r²SCAN predicts that the 45° asymmetric boundary joining the (-2 0 1) and (-9 1 2) faces of two theta-CuAl2 grains has a radius of the largest interstitial hole, to the nearest nucleus of 2.14 Å.
r²SCAN gives the Σ83(735) STGB with tilt axis [11-2] in fcc Cu a radius of the largest interstitial hole, to the nearest nucleus of 1.99 Å.
r²SCAN predicts that a Σ = 19 (116) symmetrical tilt boundary about the [1-10] axis in b.c.c. Nb has a radius of the largest interstitial hole, to the nearest nucleus of 2.14 Å.
r²SCAN predicts that the Σ37 (743)[-111] symmetric tilt grain boundary in bcc W (remark: may depend on the cell's size) has a radius of the largest interstitial hole, to the nearest nucleus of 2.07 Å.
r²SCAN predicts that the Σ83(735) STGB with tilt axis [11-2] in fcc Au has a radius of the largest interstitial hole, to the nearest nucleus of 2.37 Å.
r²SCAN gives the asymmetric (-1 -1 0)/(1 4 -3) GB (θ = 93°) in TiSi with the FeB structure (remark: a lower structure may exist) a radius of the largest interstitial hole, to the nearest nucleus of 2.14 Å.
r²SCAN gives the Σ7 (312) twin boundary in B20 CoSi (remark: r2SCAN probably overstates its magnetism) a radius of the largest interstitial hole, to the nearest nucleus of 1.95 Å.
r²SCAN gives the Σ37 (610)[001] symmetric tilt grain boundary in CsCl-type NiAl a radius of the largest interstitial hole, to the nearest nucleus of 2.19 Å.
r²SCAN predicts that the Σ43 (335)[1-10] symmetric tilt grain boundary in diamond-cubic Ge (remark: may depend on the cell's size) has a radius of the largest interstitial hole, to the nearest nucleus of 2.98 Å.
r²SCAN predicts that the CsCl-type RhAl 1/2[1 -1 1](3 1 0) antiphase boundary has a radius of the largest interstitial hole, to the nearest nucleus of 1.80 Å.
r²SCAN gives the Σ3 (11-1)/(-1-15)[1-10] asymmetric tilt grain boundary in diamond-cubic Si (remark: a lower structure may exist) a radius of the largest interstitial hole, to the nearest nucleus of 3.03 Å.
r²SCAN gives the (501) boundary between β-Sn grains tilted symmetrically about [010] (remark: r2SCAN puts another bulk phase lower; a lower structure may exist; may depend on the cell's size) a radius of the largest interstitial hole, to the nearest nucleus of 2.50 Å.
r²SCAN predicts that the asymmetric 81° grain boundary (4 -1 -3)/(2 -1 -15) in D023 Al3Zr has a radius of the largest interstitial hole, to the nearest nucleus of 2.37 Å.
r²SCAN gives the Σ5 (001) twist grain boundary in fluorite NiSi2 (remark: a lower structure may exist) a radius of the largest interstitial hole, to the nearest nucleus of 2.56 Å.
r²SCAN predicts that the Σ83 (735)[11-2] symmetric tilt grain boundary in rock-salt HfN has a radius of the largest interstitial hole, to the nearest nucleus of 2.55 Å.
r²SCAN gives the (41-53) twin in hcp Ru a radius of the largest interstitial hole, to the nearest nucleus of 2.22 Å.
r²SCAN gives the Σ7 (321)[-111] symmetric tilt grain boundary in bcc Fe (remark: r2SCAN probably overstates its magnetism) a radius of the largest interstitial hole, to the nearest nucleus of 1.78 Å.
r²SCAN predicts that the Σ61 (954)[-111] symmetric tilt grain boundary in bcc Mo has a radius of the largest interstitial hole, to the nearest nucleus of 2.03 Å.
r²SCAN gives the Σ27 (115)[1-10] symmetric tilt grain boundary in rock-salt TaC a radius of the largest interstitial hole, to the nearest nucleus of 2.31 Å.
r²SCAN predicts that the (20-23) twin–matrix interface in WC-type WC has a radius of the largest interstitial hole, to the nearest nucleus of 1.90 Å.
r²SCAN gives the Al-rich 1/2[1 -1 1](1 1 1) APB in CsCl-type RuAl a radius of the largest interstitial hole, to the nearest nucleus of 1.73 Å.
r²SCAN predicts that the Σ33 (441)[1-10] symmetric tilt grain boundary in rock-salt TiN has a radius of the largest interstitial hole, to the nearest nucleus of 2.00 Å.
r²SCAN gives the β-Ga2O3 (-311)-TB a radius of the largest interstitial hole, to the nearest nucleus of 2.15 Å.
r²SCAN gives the Σ21 (541)[-111] symmetric tilt grain boundary in bcc Ta (remark: may depend on the cell's size) a radius of the largest interstitial hole, to the nearest nucleus of 2.00 Å.
r²SCAN predicts that the Σ75 (7-51)[11-2] symmetric tilt grain boundary in fcc Al has a radius of the largest interstitial hole, to the nearest nucleus of 1.99 Å.
r²SCAN gives the asymmetric 33.6° grain boundary (-2 -13 5)/(-3 -3 2) (Σ33) in L12 Al3Sc (remark: a lower structure may exist) a radius of the largest interstitial hole, to the nearest nucleus of 2.37 Å.
r²SCAN gives the Σ21 (111) twist grain boundary in fcc Ag a radius of the largest interstitial hole, to the nearest nucleus of 2.08 Å.
r²SCAN gives the (107)[010] symmetric tilt grain boundary in WSi2 with the C11b structure a radius of the largest interstitial hole, to the nearest nucleus of 2.14 Å.
r²SCAN gives a (11-20) twin boundary in TaN with the WC structure a radius of the largest interstitial hole, to the nearest nucleus of 1.94 Å.
r²SCAN predicts that the asymmetric 44.4° grain boundary (1 -11 5)/(-1 -1 1) (Σ21) in fluorite PtAl2 has a radius of the largest interstitial hole, to the nearest nucleus of 2.55 Å.
r²SCAN gives a (011) twin boundary in NiSi with the MnP structure a radius of the largest interstitial hole, to the nearest nucleus of 1.95 Å.
r²SCAN predicts that the Σ67 (337)[1-10] symmetric tilt grain boundary in fluorite CoSi2 (remark: may include another fault beside the boundary; a lower structure may exist; may depend on the cell's size) has a radius of the largest interstitial hole, to the nearest nucleus of 2.34 Å.